Calculated properties

ordered Hf0.8Ti0.2N (#166) | r2SCAN meta-GGA | net magnetic moment 0.00 μB/atom
TaNi5 (#12) | r2SCAN+rVV10 | net magnetic moment 0.00 μB/atom
Cu2BeSnTe4 (#82) | r2SCAN meta-GGA | net magnetic moment 0.00 μB/atom
Li3As (P63/mmc) | DFT (PBEsol) | net magnetic moment 0.00 μB/atom
spinel MgCr2O4 | r2SCAN meta-GGA | net magnetic moment 0.00 μB/atom
CuAl2-type Ta2Ni | r2SCAN+rVV10 | net magnetic moment 0.00 μB/atom
SrMg (#221) | r2SCAN+rVV10 | net magnetic moment 0.00 μB/atom
YIn2 (#141) | r2SCAN meta-GGA | net magnetic moment 0.00 μB/atom